Simulation summary

monoclinic HfO$_{2}$(-111) bearing 2.3 terminal OH and 2.3 bridging OH per nm² (hydroxylated), reaction O-H* + AsCl3 → O-AsCl2* + HCl (first ligand exchange), periodic cell with a 1.31 nm² cross section
functional: r²SCAN+rVV10
remark: includes a rearrangement of the surface; the reference surface relaxed to a lower form; the surface rearranged as it relaxed
zero-point correction to the adsorption energy before reaction: 0.01 eV

a-In–Ga–Zn–O with cation ratio In:Ga:Zn = 3:1:2, In atom (bonded to 6 O; 3.62 Å from the defect) at interstitial H (charge -1; as a hydroxyl; nearest metals Zn at 2.4 Å, Zn at 2.5 Å, Ga at 2.9 Å, Ga at 3.2 Å and In at 3.3 Å)
functional: DFT-r2SCAN
remark: not checked against measurements; a learned potential made the glass; it may ionize in a larger cell; metals trap two of the electrons, and in HSE06 such forms are almost never as stable as charge +1; includes a lasting rearrangement of the glass; without the cell's charged background, about 0.2 eV higher per unit of positive charge; with the core hole its sign may differ
initial-state In 1s binding-energy shift (relative to its element's mean in the defect-free film): -0.55 eV
initial-state In 1s binding-energy shift (relative to the same atom without the defect): -0.08 eV

amorphous InGaZnO4, O atom (bonded to 1 In, 1 Ga and 1 Zn; 2.53 Å from the defect) at an O vacancy holding one H (charge -1; as H on metal; the missing O was bonded to 1 In, 1 Ga and 1 Zn; nearest metals Ga at 1.7 Å, Zn at 1.7 Å, In at 2.4 Å, Ga at 2.6 Å and In at 2.9 Å)
functional: LAK on r²SCAN geometries
remark: such values missed their lab check; a learned potential made the glass; it may ionize in a larger cell; metals trap two of the electrons, and in HSE06 such forms are almost never as stable as charge +1
quadrupole coupling C_Q of ¹⁷O: 4.39 MHz

reaction AlH(Cp)* → Al(Cp)* + H* on Al/Cu-terminated θ-CuAl2(101)
functional: RPBE//rev-vdW-DF2
remark: this method puts whole depositions too far uphill
reaction energy (each species adsorbed separately): -0.26 eV

C diffusion along the coincidence interface of Cu(001) with TiN(001), matched at 13:9 surface cells, rotated by 33.7°, TiN strained by 1.5% and 1.5%
functional: RPBE
remark: the same calculation in r2SCAN missed its lab check; an idealized interface
segregation energy from its most stable site in bulk Cu (negative if bound): -1.09 eV

Ta2C [P-3m1], Cd migration by the vacancy mechanism, on Ta's site, paired with a vacancy of Ta
functional: RPBE on r²SCAN geometries
remark: the same calculation in r2SCAN missed its lab check
activation energy of diffusion at a fixed vacancy concentration: 2.74 eV

reaction Ir(EtCp)(chd)* → Ir(cyclo[CH2CHCHCHCHCH])(EtCp)* + H* on Ir(100), chd: 1,3-cyclohexadiene
functional: rev-vdW-DF2
C-H distance in the transition state (breaking bond): 1.45 Å
magnitude of the transition state's imaginary frequency (rigid slab): 759 cm-1
net Bader charge on the adsorbate in the transition state: 0.24 e
zero-point correction to the forward barrier: -0.14 eV

diffusion of B along the (11-24)[1-100] symmetric tilt GB in hcp Ru
functional: RPBE
remark: the same calculation in r2SCAN missed its lab check
activation energy including any defect formation (along [1-100]): 2.36 eV
activation energy including any defect formation (along [22-4-3]): 1.91 eV
activation energy in the easiest direction minus the bulk's: 0.24 eV
activation energy in the easiest direction minus the bulk's, plus the segregation energy: -1.87 eV

aqueous Sc(OH)$_{2}$(H$_{2}$O)-NHSc(OH)$_{2}$(H$_{2}$O) + F⁻ reaction (Sc–N cleavage, ScN cluster model), microsolvated by 3 extra waters, 1 mol/L etchant, metal binds the entering ligand first
functional: ωB97M-V/C-PCM//B3LYP-D4
remark: this method missed its lab check; includes the metal's uptake of water; the metal may hold too few waters; forms with a further bridge, which can be much lower, were left out
Gibbs energy of the reactant complex relative to the separated reactants (25 °C): -75.9 kJ/mol
Gibbs energy of the first transition state relative to the separated reactants (Sc-F forms, 25 °C): -46.8 kJ/mol
Gibbs energy of the product complex relative to the separated reactants (25 °C): -170.6 kJ/mol

isolated Au(ads) at step B (triangular microfacet) of Rh(111)
functional: RPBE
energy at the step's foot relative to the terrace: -0.443 eV

a-In–Ga–Zn–O with cation ratio In:Ga:Zn = 1:4:1, O atom (bonded to 2 Ga and 1 Zn at 1.83 to 1.98 Å), quenched, defect-free, sample ID 6
functional: r²SCAN with semicore states
remark: such values missed their lab check; a learned potential made the glass
quadrupole coupling C_Q of ¹⁷O: 5.92 MHz

post-reaction complex of the abstraction WOF$_{4}$ + GeH$_{3}$ → WOF$_{3}$ + GeH$_{3}$F in the gas phase, multiplicity = 2
functional: ωB97X-D3(BJ)
W-F distance (bond that the reaction breaks): 2.16 Å
W-F Mayer bond order (bond that the reaction breaks): 0.30
Ge-F distance (bond that the reaction forms): 1.83 Å
Ge-F Mayer bond order (bond that the reaction forms): 0.64

rocksalt PbSe, Cl$_\text{Se}$
functional: DFT-HSE06
remark: a further charge may be stable; this method missed its lab check
highest stable charge: 1 e
lowest stable charge: 0.00 e

Li/Y co-substituted wurtzite ZnO with cation-site fractions of 8.33% Li and 8.33% Y, stress-free, one Zn$_{40}$Li$_{4}$Y$_{4}$O$_{48}$ SQS, homogeneous ferroelectric reversal along the path through the layered-hexagonal nonpolar reference
functional: r²SCAN+rVV10
remark: this method missed its lab check; real films switch at far lower fields
intrinsic coercive field from the path's steepest slope (forward): 10.1 MV/cm
intrinsic coercive field from the path's steepest slope (backward): 11.0 MV/cm

NbN [P-6m2, no. 187], vacancy-mediated Pt diffusion, Nb-site substitutional–vacancy pair, vacancy also on the Nb site
functional: DFT-r2SCAN
Bader charge of Pt (in the lowest state): 0.18 e
magnetic moment of Pt (in the lowest state): 0 μB
relaxation volume (in the lowest state): -1.8 Å³
shortest Pt-N distance (in the lowest state): 2.00 Å

cubic Y2O3 [Ia-3], interstitial H next to interstitial O, charge 0, spin 1/2, about C1 symmetry, nucleus: O with 1 O at 2.23 Å and 4 Y at 2.25 to 2.35 Å, 2.23 Å from the atom with the most spin
functional: r²SCAN on HSE06 geometries
remark: this charge is never the stable one
quadrupole coupling eQVzz/h of ¹⁷O: -4.94 MHz
net spin on the atom (in its Voronoi cell): 0.332 electrons

amorphous Ga-Zn oxide (Ga:Zn = 2:1), O atom (bonded to 2 Ga and 1 Zn; 3.89 Å from the defect) at an O vacancy with one H 2.6 Å away (charge -1; as H on metal; the missing O was bonded to 3 Ga; the metals nearest to the vacant site are Ga at 1.4 Å, Ga at 1.6 Å, Ga at 2.2 Å, Ga at 3.4 Å and Zn at 3.4 Å)
functional: HSE06 on r²SCAN geometries
remark: such values missed their lab check; a learned potential made the glass; metals trap two of the electrons
quadrupole coupling C_Q of ¹⁷O: 6.22 MHz

SnS$_{2}$(1L)/Al$_{2}$Se$_{3}$(1L) stack (polar Al$_{2}$Se$_{3}$, α-In$_{2}$Se$_{3}$ prototype), 1×1 SnS$_{2}$ on the tetrahedral side of a 1×1 polar layer strained to match, P toward SnS$_{2}$
functional: optB86b-vdW
remark: not checked against measurements; rough, as the gap is nearly or fully closed
valence band maximum relative to the vacuum above: -5.405 eV
conduction band minimum relative to the vacuum above: -5.413 eV

fluorite CaF$_{2}$, Se$_\text{F}$
functional: DFT-HSE06
remark: not checked against measurements
emission width at 300 K (hole capture at charge -1): 0.70 eV

(001)-oriented monoclinic HfO$_{2}$ on amorphous SiO$_{2}$, O atom (bonded to 4 Hf at 2.10 to 2.24 Å; 3.1 Å from the defect's centre; 2.6 Å into the monoclinic HfO2 from the interface) at an O vacancy (charge +2; 0.8 Å into the monoclinic HfO2 from the interface) in a stack
functional: r²SCAN ΔSCF on HSE06 geometries
remark: atoms' shifts narrowly missed their lab check; one small model of the interface
core-level O 1s binding-energy shift (relative to the mean line inside the monoclinic HfO2 without the defect): 0.84 eV

GaN, Li$_\text{Ga}$–Si$_\text{Ga}$ center, charge +1, spin 1, about C1 symmetry, nucleus: N with 3 Ga at 1.90 to 1.92 Å and 1 Li at 1.93 Å, 3.37 Å from the atom with the most spin
functional: DFT-HSE06
net p spin on the atom (in its PAW sphere): 0.057 electrons

amorphous In-Zn-O with In:Zn = 5:1, O atom (bonded to 3 In and 1 Zn; 2.99 Å from the defect) at an O vacancy (charge +2; the missing O was bonded to 3 In; nearest metals In at 2.3 Å, In at 2.5 Å, In at 3.0 Å, In at 3.6 Å and In at 3.7 Å)
functional: DFT-r2SCAN
remark: not checked against measurements; a learned potential made the glass; includes a lasting rearrangement of the glass; without the cell's charged background, about 0.2 eV higher per unit of positive charge; with the core hole its sign may differ
initial-state O 1s binding-energy shift (relative to its element's mean in the defect-free film): 0.31 eV
initial-state O 1s binding-energy shift (relative to the same atom without the defect): 0.18 eV

an extra Ag atom in borosilicate glass with four B to 15 Si, charge 0, mean over cells' lowest sites
functional: HSE06 on r²SCAN geometries
remark: not checked against measurements; the glass is a bond-switching model
solution energy (against a free Ag atom): 0.05 eV

reaction cyclo[CCCCHCH]* → CCHCHCC* on Al-terminated D023-ZrAl3(110)
functional: harmonic transition-state theory on r²SCAN+rVV10//rev-vdW-DF2
remark: the same calculation in rev-vdW-DF2 missed its lab check on barriers
log10 of the forward rate constant in s⁻¹ (200 °C): 3.3
log10 of the forward rate constant in s⁻¹ (300 °C): 5.0
log10 of the forward rate constant in s⁻¹ (400 °C): 6.2
log10 of the backward rate constant in s⁻¹ (300 °C): 5.3